Computed values

[GGA-PBEsol] SrAlGaPo4 (space group I222): G_Hill = 15.35 GPa, isotropic Young's modulus in the Voigt–Reuss–Hill (VRH) scheme = 38.60 GPa, Poisson's ratio from the Hill-averaged bulk and shear moduli = 0.257, polycrystalline longitudinal sound velocity = 2.576 km s⁻¹, transverse acoustic velocity v_T in polycrystalline form = 1.472 km s⁻¹, Debye temperature from elastic wave velocities = 150.1 K